Simulation summary

formula; space group; case; functional; remark; result
(1 1 0)-oriented cubic AgAuPdSn surface; F-43m, No. 216; t_film = 4.6 Å; r2SCAN; -; "mean NN distance 2.763 Å; z_max − z_min of the slab's atomic positions 2.802 Å; shortest nearest-neighbor distance 2.738 Å"
Mg2Ir3Sb; -; thin (10-10)-oriented layer, about 8 Å thick, orientation given in the ordered crystal's axes, with indium in place of the outermost magnesium; PBEsol; -; "mean NN distance 2.603 Å; height difference Δz between the highest and lowest atoms 6.876 Å; separation between a replacement atom and the closest atom in the rest of the thin film 2.690 Å"
YPd3Au4; I4/mmm; (100) surface, 4.1 Å film; r2SCAN; -; "mean NN distance 2.794 Å; z_max − z_min of the slab's atomic positions 2.476 Å; shortest nearest-neighbor distance 2.765 Å"
(0 1 0)-oriented orthorhombic ordered Sc0.6Ga0.4N surface; Immm, No. 71; t_film = 8.9 Å; HSE06; -; "mean NN distance 2.138 Å; z_max − z_min of the slab's atomic positions 6.727 Å; shortest nearest-neighbor distance 2.100 Å"
Ca4PtAu; -; thin (101)-oriented layer, film thickness ~12 Å, {111}-oriented with respect to the parent cubic axes, Mg in place of the outermost Ca; PBEsol; -; "mean NN distance 2.909 Å; height difference Δz between the highest and lowest atoms 9.202 Å; separation between a replacement atom and the closest atom in the rest of the thin film 2.794 Å"
monoclinic AgP2VS6; P2/c, No. 13; atomically thin sheet, thickness 1 layer; rVV10; not the ground state; "mean NN distance 2.153 Å; height difference Δz between the highest and lowest atoms 3.811 Å; lattice constant a 5.927 Å; cell parameter along the b axis 10.81 Å"
ZnAs2; P43212; (001) surface, 19.3 Å film; HSE06; -; "mean NN distance 2.421 Å; z_max − z_min of the slab's atomic positions 17.71 Å; shortest nearest-neighbor distance 2.399 Å"
Sc5ZrP6; C2/m; (010) surface, 11.1 Å film; r2SCAN; -; "mean NN distance 2.593 Å; z_max − z_min of the slab's atomic positions 9.539 Å; shortest nearest-neighbor distance 2.516 Å"
Mn2Bi3; -; thin (0001)-oriented layer, approximately 9 Å thick, with Ti on the outermost Mn sites; PBEsol; doubtful: the pseudopotential, basis or grid may have caused an error; "mean NN distance 2.480 Å; height difference Δz between the highest and lowest atoms 7.214 Å; separation between a replacement atom and the closest atom in the rest of the thin film 1.944 Å"
(11-20)-oriented rhombohedral BaPdZnAl surface; R3m, No. 160; t_film = 6.5 Å; r2SCAN; -; "mean NN distance 2.694 Å; z_max − z_min of the slab's atomic positions 5.621 Å; shortest nearest-neighbor distance 2.421 Å"
(11-20)-oriented trigonal CoPdNi4 surface; P3m1, No. 156; t_film = 7.6 Å; PBEsol; -; "mean NN distance 2.374 Å; z_max − z_min of the slab's atomic positions 6.884 Å; shortest nearest-neighbor distance 2.303 Å"
RaRhF6; R-3m; (11-20) surface, 3.8 Å film; r2SCAN; -; "mean NN distance 2.025 Å; z_max − z_min of the slab's atomic positions 2.614 Å; shortest nearest-neighbor distance 1.903 Å"
Hf2IrPd; C2/m; (001) surface, 13.3 Å film; r2SCAN; -; "mean NN distance 2.701 Å; z_max − z_min of the slab's atomic positions 12.75 Å; shortest nearest-neighbor distance 2.626 Å"
TiRu2Ni3Al4; -; thin (110)-oriented layer, approximately 8 Å thick, with Ag on the outermost Al sites; PBEsol; -; "mean NN distance 2.459 Å; height difference Δz between the highest and lowest atoms 8.032 Å; separation between a replacement atom and the closest atom in the rest of the thin film 2.567 Å"
Pd2Al; Pnma; (001) surface, 15.6 Å film; r2SCAN; -; "mean NN distance 2.519 Å; z_max − z_min of the slab's atomic positions 14.30 Å; shortest nearest-neighbor distance 2.439 Å"
YCo2BGe; -; thin (100)-oriented layer, about 7 Å thick, orientation given in the ordered crystal's axes, with copper in place of the outermost cobalt; PBEsol; -; "mean NN distance 2.166 Å; height difference Δz between the highest and lowest atoms 5.800 Å; separation between a replacement atom and the closest atom in the rest of the thin film 2.083 Å"